When La3Rh2NiSn3 [P-62m, hexagonal] is calculated with SG4, the density of states within about 0.2 eV of the Fermi energy is 0.578 states/eV per atom. We ran MACE-MPA-0 (machine-learned potential) on Zn5NiSe8 [F-43m, cubic] and found that its volume is 21.7 Å³ per atom. We ran OFR2 on Hf2Nb3CrN6 [P3m1, trigonal] (remark: doubtful: it includes the strain energy of another functional's geometry) and found that its heat of formation is -1.37 eV/atom. When Rb2SrSn2S4 [C2/m, monoclinic] ((001) biaxial strain, ε = -1%) is calculated with HSE06, the calculated smallest direct gap is 1.448 eV, the elastic strain energy is 1.203 meV/atom and the mean in-plane stress (negative in compression) is -0.520 GPa. When HfTaRu2O8 [C2/m, monoclinic] is calculated with MGGAC, the density of states within about 0.4 eV of the Fermi energy is 0.246 states/eV per atom, the spin polarisation near the Fermi level is -92.82 % and the maximum atom-resolved spin moment is 1.200 μ_B. We ran r2SCAN+rVV10 on CaSnCl4 [C2/m, monoclinic] ((100) biaxial strain, ε = +3.6%) and found that its volume is 29.1 Å³ per atom. We ran r²SCAN on Ca2SnBiO6 [R3, rhombohedral] and found that its volume is 14.0 Å³ per atom. We ran r2SCAN+D3(BJ) on C3H9ClSi [P21/m] (+1.8% shear strain between [001] and [010]) and found that its conduction-band effective mass is 0.54 m₀. When AgFe2SbTe4 [Aem2] (-2.4% biaxial strain in the (001) plane) is calculated with SevenNet-0 (machine-learned potential), the elastic strain energy is 2.324 meV/atom and the mean in-plane stress (negative in compression) is -0.409 GPa. When NaTaF6 [P4_2/mcm, tetragonal] is calculated with PET-MAD-S 1.6 (machine-learned potential), the elastic stiffness c44 is 0.46 GPa and the νH is 0.436. We ran PBEsol on Ir2Bi5O12 [C2/m, monoclinic] (shear strain of +1.5% between the [001] and [010] directions) and found that its density of states within about 0.4 eV of the Fermi energy is 0.313 states/eV per atom, its elastic strain energy is 0.430 meV/atom and its shear component of the stress tensor is 0.637 GPa. When Sn2Cd2S3Se [Pmm2, orthorhombic] is calculated with r²SCAN, the volume is 30.4 Å³ per atom.